| Crystal | Symmetry | System | Functional | Remark | Result |
|---|---|---|---|---|---|
| cubic BiK2O6Ru | Fm-3m | - | BLYP | - | DOS within ~0.2 eV of EF 0.582 states/eV per atom; spin polarization near the Fermi level 57.72 %; maximum site-projected spin moment 0.509 μ_B |
| orthorhombic Ga2Hf5N2Zr | Amm2 | - | rev-vdW-DF2 | - | DOS within ~0.2 eV of EF 0.518 states/eV per atom |
| hexagonal CuHfIn | P63mc | - | WC | - | DOS within ~0.2 eV of EF 0.261 states/eV per atom |
| monoclinic As4GaIn3 | P2/m | at 1.5 GPa | DFT (r2SCAN) | - | DOS within ~0.2 eV of EF 0.349 states/eV per atom |
| B2 CoZr | Pm-3m | - | DFT (PBEsol) | not the ground state | DOS within ~0.2 eV of EF 1.165 states/eV per atom; average Fermi velocity 3.849 10⁵ m/s; spin polarization near the Fermi level -11.11 %; maximum site-projected spin moment 0.477 μ_B |
| orthorhombic MnNi5 | Cmmm | - | DFT (PBEsol) | - | DOS within ~0.2 eV of EF 1.176 states/eV per atom; spin polarization near the Fermi level -18.63 %; G_VRH 105.8 GPa; VRH-averaged elastic modulus E 271.5 GPa; maximum site-projected spin moment 3.037 μ_B; Hill-averaged Poisson ratio 0.284 |
| cubic Cd3Mg | Pm-3m | on the lattice of MgIn3 | WC | - | DOS within ~0.2 eV of EF 0.414 states/eV per atom; average Fermi velocity 12.23 10⁵ m/s |
| trigonal Al3GaN3Sb | P3m1 | - | r2SCAN+rVV10 | - | DOS within ~0.2 eV of EF 0.126 states/eV per atom |
| orthorhombic CS2Y4 | Cmmm | - | r2SCAN+SOC | - | DOS within ~0.2 eV of EF 0.454 states/eV per atom |
| tetragonal BNi | I41/amd | - | vdW-DF-C09 | - | DOS within ~0.2 eV of EF 0.581 states/eV per atom |
| trigonal In3Rh2 | P-3m1 | - | HSE03 | - | DOS within ~0.2 eV of EF 0.548 states/eV per atom |
| monoclinic Al2AsGa2N3 | Cm | - | DFT (r2SCAN) | - | DOS within ~0.2 eV of EF 0.063 states/eV per atom |
| hexagonal Hf2OSi | P63/mmc | - | DFT (PBEsol) | - | DOS within ~0.2 eV of EF 0.279 states/eV per atom |
| orthorhombic AgInSr | Imm2 | -2.25% biaxial strain in the (001) plane | DFT (LDA) | - | DOS within ~0.2 eV of EF 0.638 states/eV per atom |
| hexagonal AlGeY | P-62m | - | hybrid DFT (HSE06) | - | DOS within ~0.2 eV of EF 0.273 states/eV per atom |
| trigonal Pd2Tl3 | P-3m1 | - | vdW-DF | - | DOS within ~0.2 eV of EF 0.355 states/eV per atom |
| tetragonal CoPd2Sc3 | P4/mmm | - | DFT (r2SCAN) | - | DOS within ~0.2 eV of EF 0.507 states/eV per atom; spin polarization near the Fermi level 12.31 %; maximum site-projected spin moment 1.457 μ_B |
| orthorhombic PdSb2 | Pnnm | +1.2% uniaxial strain along [010] | DFT (PBEsol) | - | DOS within ~0.2 eV of EF 0.389 states/eV per atom; total energy per atom referenced to zero strain 1.498 meV per atom; uniaxial stress (+ tensile, − compressive) 1.643 GPa |
| tetragonal PdSb3Zr2 | P-4m2 | - | hybrid DFT (HSE06) | - | DOS within ~0.2 eV of EF 0.369 states/eV per atom |
| cubic CuPdSc2 | Fm-3m | on the lattice of PdCuAl2 | DFT (LDA) | - | DOS within ~0.2 eV of EF 0.670 states/eV per atom; average Fermi velocity 4.925 10⁵ m/s |
| cubic Co4CuNi | F-43m | - | DFT (r2SCAN) | - | DOS within ~0.2 eV of EF 0.906 states/eV per atom; spin polarization near the Fermi level -70.38 %; maximum site-projected spin moment 2.006 μ_B |
| L12 Pd3Ti | - | +1.5% biaxial strain in the (111) plane, other dimensions held | HISS | doubtful: the average over energy may be far from the value at the Fermi level itself, and can even change the other way | DOS within ~0.2 eV of EF 0.316 states/eV per atom |
| tetragonal Se2Sn3 | I4/mmm | - | hybrid DFT (HSE06) | - | DOS within ~0.2 eV of EF 0.297 states/eV per atom |
| tetragonal Au4Pt | I4/m | +0.75% biaxial strain in the (100) plane | DFT (PBEsol) | - | DOS within ~0.2 eV of EF 0.328 states/eV per atom; total energy per atom referenced to zero strain 0.689 meV per atom; average in-plane normal stress (+ tensile, − compressive) 0.829 GPa |
| tetragonal CSnSr | P4/nmm | on the lattice of SrSnN | rVV10 | - | DOS within ~0.2 eV of EF 0.376 states/eV per atom |
| tetragonal OSSb | I4/mmm | - | DFT (r2SCAN) | - | DOS within ~0.2 eV of EF 0.060 states/eV per atom |
| cubic GaMnPt2 | Fm-3m | - | DFT (PBEsol) | - | DOS within ~0.2 eV of EF 0.517 states/eV per atom; average Fermi velocity 6.028 10⁵ m/s; spin polarization near the Fermi level -18.07 %; maximum site-projected spin moment 3.736 μ_B |
| orthorhombic N2TiZr | Pmmn | - | r2SCAN+D3(BJ) | - | DOS within ~0.2 eV of EF 0.372 states/eV per atom |
| tetragonal As2CaOs2 | I4/mmm | - | DFT (PBEsol) | - | DOS within ~0.2 eV of EF 0.333 states/eV per atom; G_VRH 62.95 GPa; VRH-averaged elastic modulus E 160.7 GPa; single-crystal elastic constant C11 256.9 GPa; single-crystal elastic constant C12 98.10 GPa; single-crystal elastic constant C13 67.00 GPa |
| tetragonal IrRhTaZn | I-4m2 | +0.75% uniaxial strain along [001] | DFT (LDA) | - | DOS within ~0.2 eV of EF 0.308 states/eV per atom; average Fermi velocity 7.065 10⁵ m/s; total energy per atom referenced to zero strain 0.513 meV per atom; uniaxial stress (+ tensile, − compressive) 1.296 GPa |
| orthorhombic AlB3P2Sb2 | Cmm2 | - | optPBE-vdW | - | DOS within ~0.2 eV of EF 0.023 states/eV per atom |
| BaPtInSn2 | Imm2 | +1.6% biaxial strain in the (001) plane, other dimensions held | SG4 | - | DOS within ~0.2 eV of EF 0.414 states/eV per atom; total energy per atom referenced to zero strain 5.569 meV per atom; average in-plane normal stress (+ tensile, − compressive) 2.156 GPa |